Relaxed structures from a DFT study of these cases:
- an O vacancy with added F near the interface of amorphous Al2O3 on amorphous SiO2
- an O vacancy near the interface of amorphous Al2O3 on amorphous SiO2

They can include metastable forms and reference structures, such as a clean host or a free molecule. Learned potentials proposed many of the starting structures, and made any amorphous part.

A periodic cell (Al52FO147Si35, charge -1), relaxed in r2SCAN:
235
Lattice="11 0 0 0 11 0 0 0 24.3453" pbc="T T T"
Al 5.636 1.074 0.048
F 5.397 2.835 0.144
Al 2.163 8.711 0.13
O 0.858 1.95 0.238
Al 2.604 2.393 0.177
O 3.846 9.302 0.237
O 2.882 6.028 0.347
Si 6.954 7.409 0.309
Si 8.774 5.219 0.422
Al 5.851 4.601 0.602
Al 10.481 2.92 0.726
Al 0.157 0.368 0.839
O 1.643 10.271 0.827
O 7.578 4.359 1.171
Al 9.75 7.803 1.159
O 7.995 8.323 1.244
O 9.622 1.482 1.268
O 6.01 6.481 1.267
Al 3.386 10.929 1.273
O 9.505 6.07 1.641
O 5.136 0.485 1.658
O 1.87 7.988 1.718
O 2.724 3.322 1.791
Al 2.41 6.377 1.961
O 10.904 3.629 2.303
O 5.399 4.239 2.277
O 10.492 8.604 2.465
Al 8.514 1.292 2.591
O 0.303 0.016 2.655
Al 1.242 9.431 2.653
Al 7.387 9.137 2.817
O 7.482 10.883 2.756
Al 4.07 3.396 2.885
Al 7.152 4.181 3.035
Al 10.334 5.212 2.979
O 1.295 5.475 3.044
Al 5.46 6.774 2.962
O 2.985 10.275 2.981
O 7.109 2.341 3.07
Al 1.506 3.616 3.079
O 5.85 8.434 3.097
Al 5.911 0.945 3.206
O 3.708 6.47 3.215
O 8.792 4.455 3.708
O 4.474 2.015 3.855
O 6.408 5.647 4.038
Al 0.212 0.984 4.067
O 9.488 1.455 4.066
O 1.584 2.087 4.062
O 8.429 8.488 4.068
O 3.009 4.042 4.243
Al 10.225 8.117 4.223
O 10.189 6.37 4.293
O 0.974 8.719 4.375
Al 3.829 10.364 4.507
O 5.542 10.855 4.62
Al 3.003 5.787 4.725
Al 3.134 2.275 5.097
Al 9.124 5.289 5.33
Al 9.303 2.431 5.509
O 10.806 3.314 5.494
O 3.538 8.871 5.473
O 2.979 0.517 5.637
O 0.186 10.973 5.554
O 4.349 5.736 5.831
Al 6.198 6.007 5.816
Al 7.878 8.292 5.755
Al 1.846 8.406 5.825
O 1.946 6.65 6.029
O 8.317 3.765 6.1
O 8.019 6.488 6.06
O 7.936 10.096 6.113
Al 6.461 0.102 6.164
O 6.08 7.791 6.171
O 9.848 8.43 6.176
Al 9.655 10.456 6.478
Al 1.573 0.164 6.627
O 6.526 1.75 6.558
O 3.444 3.036 6.707
O 10.299 5.548 6.707
O 9.397 1.275 6.827
Al 4.684 8.643 6.789
Al 10.913 3.979 7.071
O 6.05 4.681 7.095
Al 7.054 3.24 7.176
O 5.557 10.09 7.229
Al 4.282 4.62 7.293
O 1.677 9.498 7.306
Al 9.775 6.991 7.561
O 1.24 1.484 7.735
O 1.49 4.299 7.698
Al 1.778 6.024 7.744
O 10.112 10.501 8.218
Al 2.447 2.865 8.272
O 3.45 5.921 8.341
Al 10.466 1.343 8.36
O 10.095 3.15 8.423
O 0.427 7.005 8.449
O 8.74 8.149 8.534
O 3.978 8.775 8.456
O 8.681 5.714 8.761
O 7.309 3.318 8.982
O 4.192 3.664 8.992
Al 2.401 9.376 8.974
Al 5.683 9.627 8.954
Al 8.909 9.737 9.244
O 7.294 10.414 9.308
Al 8.931 4.077 9.377
Al 7.719 7.024 9.415
O 6.194 7.948 9.638
O 5.024 0.128 9.698
Al 5.775 3.672 9.856
O 2.387 10.857 9.938
O 1.87 2.757 9.956
Al 3.647 5.363 10.135
O 10.792 1.05 10.203
O 1.702 5.471 10.245
Al 0.637 6.895 10.226
O 1.864 8.225 10.291
O 5.57 5.31 10.415
Al 6.633 0.652 10.506
Al 1.548 1.248 10.804
O 8.251 1.246 10.931
O 9.743 4.167 10.924
O 9.469 9.886 10.867
O 5.872 2.411 11.116
O 3.969 6.899 11.112
Al 3.987 10.827 11.077
Si 9.607 0.435 11.23
O 7.75 6.762 11.152
Al 5.825 6.985 11.232
O 10.293 7.265 11.208
Al 1.471 3.97 11.312
Si 2.888 7.999 11.614
O 3.291 4.156 11.695
O 3.634 9.346 11.886
O 5.785 10.897 11.927
O 3.076 1.02 12.007
O 0.908 2.358 12.21
Si 9.022 7.084 12.169
O 7.559 3.972 12.268
Si 9.14 4.293 12.422
Si 6.402 2.945 12.614
O 10.128 0.638 12.747
O 0.881 4.928 12.681
O 1.968 7.372 12.763
O 5.974 7.731 12.828
O 9.225 5.759 13.072
O 8.535 8.238 13.191
Si 10.758 2.015 13.342
Si 3.678 4.021 13.286
O 9.703 3.204 13.444
O 5.28 3.844 13.355
Si 6.044 0.218 13.494
O 6.817 1.662 13.514
Si 3.191 1.102 13.646
Si 1.645 5.988 13.588
Si 7.034 8.382 13.85
O 3.067 2.679 13.993
O 3.083 5.319 14.053
O 6.823 9.99 14.148
O 4.591 0.485 14.154
O 2.042 0.169 14.287
O 0.736 6.453 14.814
O 0.158 1.752 14.88
O 6.981 7.706 15.323
Si 1.074 0.59 15.525
O 0.218 10.379 16.117
Si 0.094 6.486 16.275
O 9.894 5.417 16.47
O 10.492 7.958 16.566
O 2.026 1.195 16.66
Si 6.902 7.781 16.938
O 1.249 6.119 17.324
Si 10.769 9.365 17.301
O 5.495 7.149 17.432
O 7.127 9.361 17.382
O 8.219 1.129 17.541
O 7.926 6.707 17.585
O 1.737 3.55 17.684
Si 8.948 5.482 17.792
O 8.318 3.968 17.928
O 3.176 7.992 17.918
Si 1.991 2.008 18.04
O 9.495 9.933 18.091
Si 8.015 10.559 18.102
Si 1.936 5.036 18.288
O 3.515 5.423 18.321
Si 4.253 6.881 18.406
O 0.871 9.165 18.442
Si 8.115 2.467 18.53
O 3.408 1.841 18.802
O 0.879 1.311 19.017
Si 2.342 8.871 18.974
O 6.613 2.312 19.143
O 9.835 5.969 19.067
O 3.13 10.257 19.104
O 7.361 10.823 19.569
O 1.172 5.038 19.721
O 9.166 2.284 19.778
Si 3.512 0.611 19.862
O 4.633 7.084 19.978
Si 6.468 1.056 20.176
Si 10.747 5.531 20.344
O 4.995 0.494 20.371
O 2.293 8.052 20.37
Si 0.913 1.156 20.655
O 2.453 0.86 21.07
O 9.758 4.48 21.086
O 10.93 0.041 21.232
O 0.406 2.564 21.233
Si 9.822 2.892 21.151
Si 3.572 7.431 21.187
O 0.134 6.528 21.521
O 6.845 1.649 21.615
O 10.073 8.758 21.887
O 3.197 6.122 22.046
O 4.239 8.636 22.043
O 8.464 10.759 22.232
Si 10.004 10.29 22.347
O 9.162 2.268 22.486
Si 0.086 7.718 22.593
Si 7.942 1.208 22.711
O 1.548 8.302 22.944
O 5.298 10.86 23.189
Si 4.912 9.33 23.323
O 2.819 3.73 23.389
Si 3.462 5.208 23.391
O 5.075 5.157 23.537
O 6.193 8.393 23.687
O 7.923 6.317 23.903
O 10.422 10.471 23.881
O 10.465 7.358 24.034
O 9.829 4.231 24.147
O 7.35 1.274 24.185

A periodic cell (Al52FO147Si35, net moment 1 μB), relaxed in r2SCAN:
235
Lattice="11 0 0 0 11 0 0 0 24.3453" pbc="T T T"
Al 5.605 1.151 0.048
Al 2.553 2.633 0.029
F 5.362 2.894 0.097
Al 2.175 8.831 0.056
O 0.896 2.012 0.185
O 2.913 6.154 0.333
Si 6.995 7.443 0.284
O 3.968 9.084 0.321
Si 8.77 5.232 0.41
Al 5.833 4.676 0.569
O 2.013 10.54 0.631
Al 10.464 2.899 0.702
Al 0.354 0.386 0.795
O 7.55 4.38 1.131
O 9.692 1.407 1.231
O 6.012 6.532 1.227
Al 9.772 7.801 1.197
O 8.019 8.343 1.249
Al 3.59 10.506 1.47
O 9.474 6.072 1.648
O 1.804 8.117 1.643
O 5 0.574 1.658
O 2.735 3.274 1.736
Al 2.362 6.478 1.922
O 5.367 4.279 2.234
O 10.876 3.58 2.295
Al 8.494 1.274 2.501
O 10.469 8.568 2.562
O 0.462 10.943 2.583
O 7.417 10.887 2.713
Al 7.371 9.133 2.825
Al 1.192 9.309 2.832
Al 4.057 3.423 2.863
O 1.239 5.488 2.885
Al 5.423 6.805 2.926
O 7.095 2.343 3.005
Al 1.494 3.625 3.025
Al 7.13 4.199 2.996
Al 10.312 5.183 2.954
O 5.795 8.48 3.034
O 3.015 10.075 3.09
Al 5.889 0.977 3.232
O 3.649 6.538 3.206
O 8.763 4.433 3.675
O 4.48 2.063 3.859
Al 0.232 0.944 3.994
O 9.505 1.408 3.977
O 1.587 2.074 4.006
O 6.378 5.673 3.987
O 8.375 8.444 4.082
O 2.957 4.078 4.18
O 10.198 6.303 4.303
Al 10.171 8.042 4.301
O 0.961 8.61 4.465
Al 3.85 10.288 4.617
O 5.53 10.859 4.627
Al 3.014 5.802 4.74
Al 3.113 2.261 5.074
Al 9.126 5.23 5.327
Al 9.312 2.401 5.431
O 10.789 3.332 5.433
O 0.19 10.931 5.489
O 2.961 0.496 5.622
O 3.532 8.805 5.555
O 4.364 5.707 5.811
Al 6.204 5.973 5.79
Al 7.857 8.254 5.787
Al 1.84 8.342 5.923
O 8.302 3.707 6.05
O 8.007 6.437 6.025
O 1.947 6.589 6.073
O 7.924 10.069 6.109
Al 6.453 0.07 6.191
O 6.078 7.75 6.193
O 9.819 8.389 6.172
Al 9.644 10.444 6.451
Al 1.548 0.139 6.611
O 6.509 1.715 6.573
O 3.426 3.027 6.666
O 10.274 5.508 6.722
O 9.421 1.257 6.758
Al 4.685 8.566 6.863
Al 10.913 3.941 7.043
O 6.057 4.644 7.061
Al 7.061 3.206 7.164
O 5.539 10.045 7.234
Al 4.292 4.587 7.28
O 1.655 9.492 7.333
Al 9.757 6.935 7.599
O 1.226 1.47 7.703
O 1.482 4.257 7.691
Al 1.776 5.971 7.814
O 10.091 10.494 8.189
Al 10.457 1.327 8.343
Al 2.456 2.838 8.262
O 3.474 5.892 8.335
O 10.072 3.124 8.39
O 0.415 6.99 8.453
O 8.715 8.137 8.518
O 3.96 8.756 8.5
O 8.671 5.71 8.761
O 7.311 3.31 8.967
O 4.204 3.617 8.953
Al 2.389 9.377 9.006
Al 5.675 9.627 8.979
Al 8.897 9.728 9.23
O 7.287 10.416 9.297
Al 8.931 4.063 9.367
Al 7.701 7.019 9.425
O 6.181 7.947 9.648
O 5.016 0.131 9.7
Al 5.773 3.659 9.84
O 1.869 2.748 9.94
O 2.382 10.863 9.943
Al 3.655 5.363 10.144
O 10.791 1.042 10.182
O 1.701 5.47 10.194
Al 0.627 6.894 10.237
O 1.851 8.22 10.309
O 5.559 5.302 10.397
Al 6.631 0.656 10.506
Al 1.543 1.248 10.806
O 9.47 9.881 10.846
O 8.254 1.243 10.921
O 9.756 4.168 10.904
O 5.87 2.405 11.102
O 3.961 6.891 11.13
Al 3.989 10.833 11.088
Si 9.61 0.429 11.217
O 7.734 6.753 11.158
O 10.271 7.264 11.194
Al 1.462 3.97 11.289
Al 5.817 6.98 11.252
Si 2.882 7.998 11.632
O 3.282 4.159 11.674
O 3.636 9.344 11.882
O 5.785 10.898 11.926
O 3.067 1.018 12.014
O 0.903 2.371 12.193
O 7.56 3.971 12.226
Si 9.011 7.081 12.17
Si 9.139 4.292 12.401
Si 6.403 2.949 12.598
O 0.875 4.954 12.641
O 10.143 0.634 12.73
O 1.956 7.384 12.782
O 5.975 7.726 12.848
O 9.22 5.752 13.063
O 8.536 8.242 13.185
Si 10.757 2.019 13.327
O 5.279 3.858 13.326
Si 3.676 4.025 13.27
O 9.692 3.199 13.422
Si 6.047 0.225 13.494
O 6.817 1.671 13.503
Si 1.631 5.987 13.588
Si 3.192 1.106 13.653
Si 7.042 8.389 13.86
O 3.07 2.687 13.984
O 3.073 5.319 14.036
O 6.828 9.998 14.147
O 4.595 0.492 14.154
O 2.047 0.18 14.308
O 0.721 6.413 14.828
O 0.165 1.778 14.864
O 7.024 7.727 15.341
Si 1.061 0.611 15.527
O 0.17 10.41 16.089
Si 0.085 6.488 16.292
O 9.883 5.425 16.518
O 10.495 7.971 16.563
O 1.995 1.205 16.684
Si 6.91 7.791 16.954
Si 10.754 9.39 17.279
O 1.237 6.142 17.355
O 5.489 7.15 17.395
O 7.109 9.368 17.427
O 8.198 1.139 17.611
O 7.919 6.72 17.632
O 1.737 3.574 17.689
Si 8.941 5.493 17.842
O 3.167 8.016 17.868
O 8.32 3.974 18.002
Si 1.977 2.032 18.055
O 9.487 9.935 18.099
Si 8.007 10.558 18.147
Si 1.934 5.055 18.305
O 3.509 5.459 18.35
Si 4.249 6.917 18.374
O 0.886 9.241 18.399
Si 8.118 2.474 18.603
O 3.393 1.881 18.829
Si 2.358 8.932 18.909
O 0.863 1.343 19.04
O 3.183 10.299 19.029
O 9.828 5.977 19.122
O 6.631 2.32 19.256
O 7.373 10.807 19.634
O 1.176 5.033 19.744
O 9.173 2.274 19.849
Si 3.519 0.626 19.854
O 4.648 7.189 19.936
Si 6.478 1.035 20.245
O 2.302 8.158 20.333
O 4.986 0.516 20.416
Si 10.759 5.526 20.376
Si 0.906 1.137 20.667
O 2.444 0.811 21.064
O 9.787 4.473 21.141
Si 3.587 7.546 21.13
O 10.915 0.02 21.246
Si 9.837 2.886 21.21
O 0.413 2.527 21.307
O 0.165 6.518 21.557
O 6.848 1.554 21.721
O 10.053 8.731 21.943
O 3.211 6.256 22.004
O 4.251 8.722 22.037
Si 10.07 10.261 22.41
O 8.533 10.743 22.447
O 9.163 2.28 22.558
Si 0.1 7.707 22.62
Si 7.972 1.201 22.816
O 1.554 8.35 22.91
O 2.709 3.949 23.284
Si 3.458 5.371 23.345
Si 4.955 9.311 23.339
O 5.177 10.879 23.311
O 5.06 5.218 23.498
O 6.293 8.441 23.621
O 7.951 6.344 23.881
O 10.641 10.382 23.914
O 10.532 7.355 24.089
O 9.831 4.239 24.157
O 7.33 1.292 24.282

A periodic cell (Al52FO147Si35, net moment 1 μB), relaxed in r2SCAN:
235
Lattice="11 0 0 0 11 0 0 0 24.3453" pbc="T T T"
Al 5.469 1.306 0.036
Al 2.171 8.901 0.027
O 0.868 2.026 0.18
Si 6.981 7.39 0.27
O 3.975 9.098 0.287
Si 8.767 5.213 0.429
O 3.009 6.197 0.372
Al 5.842 4.547 0.592
Al 10.417 2.883 0.72
O 2.068 10.601 0.65
Al 0.383 0.392 0.822
O 9.659 1.388 1.233
O 7.57 4.362 1.185
O 5.991 6.47 1.192
Al 9.765 7.796 1.191
O 8.001 8.315 1.226
Al 3.627 10.433 1.518
O 1.801 8.156 1.613
O 4.941 0.6 1.669
O 2.716 3.263 1.703
O 9.469 6.072 1.655
Al 2.364 6.517 1.922
O 10.865 3.566 2.305
O 5.37 4.269 2.282
Al 8.476 1.265 2.522
O 10.459 8.566 2.559
O 0.468 10.944 2.595
O 7.394 10.877 2.684
Al 4.05 3.377 2.831
O 1.228 5.495 2.84
Al 7.354 9.12 2.797
Al 1.183 9.304 2.843
Al 5.417 6.775 2.895
Al 1.49 3.634 3.017
Al 7.136 4.187 3.031
Al 10.309 5.184 2.954
O 5.777 8.46 2.971
O 7.093 2.332 3.061
O 3.007 10.037 3.122
Al 5.869 0.97 3.22
O 3.639 6.556 3.215
O 8.774 4.424 3.696
O 4.46 2.047 3.868
Al 0.232 0.95 4.006
O 9.5 1.393 3.986
O 1.589 2.076 3.992
O 6.391 5.686 3.991
O 2.953 4.08 4.148
O 8.353 8.439 4.069
O 10.199 6.301 4.305
Al 10.156 8.04 4.297
O 0.949 8.599 4.469
Al 3.842 10.288 4.64
O 5.525 10.847 4.624
Al 3.025 5.796 4.737
Al 3.102 2.263 5.074
Al 9.123 5.232 5.332
Al 9.305 2.393 5.438
O 10.799 3.296 5.448
O 0.187 10.929 5.496
O 2.95 0.498 5.632
O 3.525 8.802 5.571
O 4.367 5.696 5.811
Al 6.204 5.974 5.791
Al 7.849 8.257 5.78
Al 1.833 8.334 5.925
O 8.011 6.441 6.037
O 8.305 3.705 6.062
O 1.948 6.579 6.066
O 7.918 10.07 6.104
Al 6.448 0.07 6.189
O 6.073 7.75 6.189
O 9.807 8.393 6.164
Al 9.637 10.439 6.453
Al 1.541 0.134 6.622
O 6.5 1.715 6.577
O 3.413 3.034 6.661
O 10.276 5.497 6.72
O 9.409 1.25 6.767
Al 4.683 8.562 6.871
Al 10.908 3.928 7.049
O 6.057 4.645 7.066
Al 7.057 3.203 7.169
O 5.537 10.044 7.236
Al 4.291 4.582 7.281
O 1.648 9.484 7.338
Al 9.745 6.923 7.596
O 1.22 1.465 7.713
O 1.472 4.252 7.702
Al 1.77 5.964 7.806
O 10.088 10.487 8.191
Al 10.45 1.321 8.349
Al 2.451 2.836 8.267
O 3.467 5.886 8.334
O 10.065 3.116 8.397
O 0.409 6.983 8.447
O 8.714 8.132 8.519
O 3.959 8.757 8.507
O 8.668 5.704 8.76
O 4.2 3.607 8.95
O 7.306 3.306 8.972
Al 2.386 9.376 9.009
Al 5.672 9.627 8.981
Al 8.894 9.722 9.234
O 7.284 10.413 9.302
Al 8.926 4.058 9.372
Al 7.698 7.014 9.423
O 6.179 7.944 9.644
O 5.013 0.131 9.702
Al 5.766 3.655 9.841
O 1.866 2.746 9.947
O 2.379 10.863 9.946
Al 3.646 5.362 10.146
O 10.787 1.036 10.187
O 1.696 5.468 10.2
Al 0.622 6.891 10.232
O 1.845 8.218 10.307
O 5.551 5.299 10.394
Al 6.627 0.655 10.509
Al 1.538 1.246 10.811
O 8.25 1.24 10.926
O 9.755 4.167 10.907
O 9.466 9.877 10.851
O 5.864 2.404 11.105
O 3.956 6.891 11.128
Al 3.985 10.834 11.091
Si 9.605 0.425 11.222
O 7.729 6.747 11.156
Al 5.813 6.978 11.248
O 10.265 7.259 11.189
Al 1.457 3.969 11.296
Si 2.877 7.997 11.63
O 3.279 4.159 11.676
O 3.632 9.342 11.88
O 5.778 10.9 11.929
O 3.057 1.011 12.024
O 0.896 2.37 12.198
O 7.556 3.971 12.224
Si 9.007 7.079 12.166
Si 9.135 4.291 12.403
Si 6.399 2.95 12.599
O 10.138 0.631 12.735
O 0.872 4.951 12.65
O 1.952 7.383 12.78
O 5.972 7.729 12.842
O 9.216 5.752 13.063
O 8.533 8.243 13.177
Si 10.75 2.018 13.332
O 5.278 3.86 13.327
Si 3.674 4.026 13.272
O 9.684 3.197 13.424
Si 6.044 0.227 13.496
O 6.814 1.673 13.505
Si 1.63 5.989 13.591
Si 3.188 1.107 13.663
Si 7.039 8.391 13.853
O 3.068 2.689 13.987
O 3.073 5.322 14.037
O 6.827 9.999 14.144
O 4.593 0.492 14.159
O 2.047 0.186 14.334
O 0.728 6.426 14.832
O 0.157 1.782 14.869
O 7.022 7.727 15.332
Si 1.055 0.624 15.545
O 0.164 10.425 16.115
Si 0.089 6.498 16.295
O 9.885 5.435 16.504
O 10.502 7.98 16.575
O 1.979 1.232 16.703
Si 6.908 7.795 16.944
Si 10.752 9.398 17.299
O 1.238 6.148 17.359
O 5.485 7.155 17.381
O 7.11 9.372 17.416
O 8.212 1.136 17.614
O 7.917 6.724 17.622
O 1.703 3.588 17.733
Si 8.935 5.493 17.822
O 3.163 8.023 17.864
O 8.303 3.978 17.968
Si 1.937 2.042 18.085
O 9.48 9.927 18.124
Si 8.002 10.558 18.149
Si 1.933 5.074 18.326
O 3.512 5.474 18.369
Si 4.253 6.933 18.373
O 0.887 9.252 18.419
Si 8.107 2.484 18.587
O 3.343 1.901 18.878
Si 2.368 8.947 18.907
O 0.817 1.322 19.045
O 3.201 10.313 19.007
O 9.823 5.964 19.104
O 6.609 2.317 19.212
O 7.342 10.809 19.627
O 9.155 2.327 19.844
O 1.189 5.083 19.77
Si 3.489 0.627 19.873
O 4.677 7.234 19.924
Si 6.453 1.05 20.225
O 2.332 8.187 20.34
O 4.956 0.555 20.445
Si 10.756 5.565 20.374
Si 0.851 1.121 20.674
O 2.383 0.753 21.067
Si 3.642 7.624 21.131
Si 9.829 2.922 21.208
O 9.811 4.511 21.165
O 10.82 0.056 21.288
O 0.403 2.536 21.295
O 0.132 6.615 21.509
O 6.857 1.598 21.672
O 4.274 8.844 22.001
O 9.965 8.78 22.017
O 3.333 6.354 22.057
Si 10.01 10.308 22.488
O 9.146 2.329 22.552
Si 0.063 7.756 22.623
O 8.488 10.821 22.642
Si 7.909 1.311 22.848
O 1.523 8.398 22.899
O 2.468 4.124 23.25
Si 5.012 9.334 23.336
Si 3.441 5.401 23.363
O 5.385 10.859 23.387
O 4.988 4.936 23.517
O 6.265 8.331 23.571
F 3.682 1.711 23.923
O 7.948 6.296 23.875
O 10.681 10.374 23.957
O 10.534 7.341 24.09
O 9.834 4.233 24.173
O 7.205 1.595 24.264
Al 2.413 2.823 24.333

A periodic cell (Al52FO147Si35, charge +1), relaxed in r2SCAN:
235
Lattice="11 0 0 0 11 0 0 0 24.3453" pbc="T T T"
Al 5.469 1.04 0.019
Al 2.481 2.828 0.022
O 0.927 2.042 0.209
O 3.863 9.017 0.248
Si 7.045 7.439 0.251
Si 8.838 5.221 0.374
O 3.128 6.114 0.398
Al 5.956 4.822 0.59
O 2.263 10.808 0.731
Al 10.486 2.896 0.773
Al 0.536 0.474 1.007
O 7.627 4.395 1.141
O 6.026 6.54 1.2
Al 9.853 7.806 1.161
O 8.072 8.343 1.187
O 9.755 1.394 1.324
O 1.749 8.232 1.527
O 9.537 6.079 1.601
Al 3.727 10.281 1.575
O 5.035 0.498 1.674
O 2.76 3.265 1.721
Al 2.385 6.595 1.856
O 5.444 4.075 2.081
O 10.918 3.586 2.339
Al 8.569 1.252 2.61
O 10.478 8.569 2.575
O 7.474 10.877 2.683
O 0.566 10.951 2.716
Al 4.091 3.42 2.845
O 1.264 5.546 2.778
Al 7.428 9.13 2.788
Al 10.343 5.207 2.932
Al 5.417 6.866 2.907
O 5.811 8.539 2.89
Al 1.215 9.28 2.899
Al 1.552 3.688 3.023
Al 7.173 4.154 2.973
O 7.159 2.311 3.051
Al 5.924 0.961 3.238
O 3.649 6.64 3.189
O 3.068 9.928 3.162
O 8.788 4.453 3.649
O 4.517 2.065 3.848
O 6.32 5.637 3.896
O 1.661 2.12 4.001
Al 0.304 0.994 4.114
O 9.553 1.361 4.063
O 3.013 4.148 4.119
O 8.371 8.396 4.057
O 10.247 6.279 4.303
Al 10.181 8.014 4.311
O 0.973 8.566 4.5
O 5.563 10.832 4.62
Al 3.049 5.853 4.728
Al 3.888 10.246 4.678
Al 3.164 2.238 5.075
Al 9.145 5.201 5.312
Al 9.332 2.332 5.526
O 10.847 3.191 5.495
O 2.986 0.479 5.626
O 3.556 8.768 5.605
O 0.235 10.919 5.553
Al 6.215 5.948 5.74
O 4.39 5.719 5.794
Al 7.877 8.222 5.777
O 8.335 3.677 6.034
O 8.001 6.395 5.951
Al 1.856 8.318 5.967
O 1.97 6.564 6.08
O 6.097 7.733 6.143
O 7.966 10.037 6.092
Al 6.499 0.037 6.191
O 9.829 8.347 6.162
O 6.554 1.691 6.531
Al 9.679 10.4 6.496
O 3.453 3.026 6.64
Al 1.598 0.119 6.663
O 10.296 5.462 6.697
O 9.416 1.196 6.84
Al 4.723 8.518 6.9
O 6.076 4.614 7.004
Al 7.08 3.185 7.147
Al 10.955 3.906 7.06
O 5.579 10.013 7.228
Al 4.317 4.573 7.257
O 1.691 9.473 7.364
Al 9.808 6.893 7.606
O 1.27 1.453 7.735
O 1.522 4.234 7.696
Al 1.821 5.942 7.836
O 10.153 10.44 8.224
Al 2.5 2.821 8.279
O 3.528 5.88 8.317
Al 10.498 1.294 8.386
O 10.104 3.095 8.399
O 0.451 6.965 8.434
O 8.761 8.112 8.504
O 3.997 8.76 8.524
O 8.703 5.679 8.72
O 7.327 3.295 8.944
O 4.228 3.582 8.925
Al 2.431 9.386 9.033
Al 5.71 9.625 8.982
Al 8.938 9.692 9.259
O 7.327 10.392 9.308
Al 8.953 4.037 9.361
Al 7.734 6.987 9.383
O 6.214 7.914 9.571
O 5.056 0.135 9.695
Al 5.791 3.638 9.824
O 1.901 2.737 9.955
O 2.425 10.88 9.952
Al 3.68 5.354 10.136
O 10.829 1.024 10.209
O 1.738 5.461 10.151
Al 0.663 6.886 10.225
O 1.873 8.218 10.298
O 5.574 5.286 10.357
Al 6.667 0.655 10.505
Al 1.576 1.245 10.84
O 8.289 1.243 10.912
O 9.786 4.161 10.891
O 9.496 9.873 10.874
O 5.894 2.408 11.099
O 7.754 6.72 11.111
O 3.982 6.886 11.092
O 10.282 7.254 11.137
Al 4.029 10.852 11.099
Si 9.635 0.422 11.236
Al 5.836 6.972 11.176
Al 1.486 3.967 11.281
Si 2.919 8 11.612
O 3.305 4.168 11.668
O 3.675 9.343 11.848
O 5.803 10.926 11.927
O 3.074 0.991 12.064
Si 9.029 7.074 12.12
O 0.928 2.378 12.212
O 7.589 3.978 12.2
Si 9.167 4.296 12.388
Si 6.429 2.969 12.59
O 0.889 4.983 12.596
O 10.161 0.64 12.748
O 5.98 7.805 12.709
O 1.986 7.398 12.758
O 9.245 5.764 13.035
O 8.553 8.257 13.102
Si 10.775 2.027 13.341
O 5.309 3.888 13.309
Si 3.702 4.046 13.266
O 9.717 3.214 13.421
Si 6.087 0.248 13.492
O 6.853 1.695 13.498
Si 1.639 6.007 13.559
Si 3.234 1.124 13.702
Si 7.049 8.408 13.744
O 3.114 2.711 13.995
O 3.072 5.333 14.024
O 6.876 10.007 14.107
O 4.647 0.511 14.175
O 2.124 0.235 14.451
O 0.694 6.456 14.762
O 0.169 1.785 14.881
O 6.964 7.634 15.158
Si 1.057 0.648 15.602
O 0.206 10.39 16.1
Si 0.018 6.514 16.208
O 9.833 5.417 16.382
O 10.41 7.984 16.514
Si 6.866 7.794 16.756
O 1.833 1.27 16.856
O 7.161 9.381 17.086
O 1.181 6.219 17.275
O 5.416 7.295 17.264
Si 10.722 9.377 17.264
O 8.141 1.168 17.547
O 7.813 6.692 17.464
Si 8.843 5.478 17.671
O 1.753 3.686 17.793
O 8.167 3.984 17.869
O 3.232 8.337 17.949
Si 7.948 10.543 17.934
O 9.447 9.977 18.039
Si 1.933 2.145 18.188
Si 1.908 5.216 18.285
O 3.459 5.678 18.285
Si 4.24 7.113 18.321
O 0.798 9.177 18.442
Si 8.078 2.497 18.543
O 3.389 1.916 18.866
O 9.747 5.999 18.92
Si 2.263 9.01 19.046
O 0.856 1.583 19.296
O 7.122 10.61 19.327
O 6.705 2.237 19.397
O 2.831 10.436 19.504
O 9.253 2.479 19.688
O 1.151 5.29 19.729
O 4.718 7.25 19.884
Si 3.446 0.811 20.051
Si 6.479 0.823 20.177
Si 10.679 5.774 20.217
O 2.294 8.008 20.325
O 4.938 0.598 20.517
Si 0.912 1.385 20.916
Si 9.636 3.157 21.117
O 9.819 4.728 21.081
Si 3.646 7.522 21.083
O 10.865 6.982 21.246
O 2.501 1.337 21.29
O 0.261 0.048 21.554
O 7.169 0.757 21.614
O 0.068 2.569 21.602
O 3.426 6.255 22.046
O 4.218 8.759 21.961
O 8.479 2.896 22.217
O 9.836 9.066 22.263
Si 10.945 7.883 22.556
Si 10.308 10.513 22.746
Si 7.913 1.508 22.796
O 1.45 8.42 22.851
O 9.157 0.544 23.163
O 2.466 4.092 23.245
Si 4.904 9.206 23.317
O 5.271 10.736 23.326
Si 3.49 5.327 23.367
O 5.014 4.749 23.544
O 6.238 8.311 23.567
O 7.926 6.277 23.855
O 10.462 7.289 23.987
O 6.969 1.809 24.082
F 4.024 2.012 24.064
O 9.866 4.172 24.149
O 0.066 10.22 24.201
Al 1.929 9.174 24.313
